r²SCAN gives Ag3 Al2 Sc1 [P6$_3$/mmc, hexagonal] an a of 4.485 angstrom and a cell length c of 12.11 angstrom.
r²SCAN gives a neutral B interstitial defect in Fe1 In5 Y1 [P4/mmm, tetragonal] (28-site supercell) a DOS within ~0.4 eV of E$_F$ of 0.376 states/eV per atom, a spin polarization ratio near the Fermi energy of 3.02 %, a total magnetization of the cell of 0.102 Bohr magnetons and a maximum site-projected spin moment of 2.589 Bohr magnetons.
HSE06 predicts that a substitutional O impurity at the N site in tricobalt nitride (Co$_3$N) [P6$_3$22, hexagonal] (substituted fraction x = 1/6) (remark: doubtful: the cell isn't fully relaxed) has an energy of substitution of -2.62 eV.
r²SCAN gives Mn substituting for Pt in PtPd2Al [I4/mcm] (1 in 8) an a of 5.420 angstrom, a cell length c of 7.955 angstrom, an average distance from the impurity site to the 12 nearest atoms of 2.763 angstrom and a volume change per atom of 0.307 %.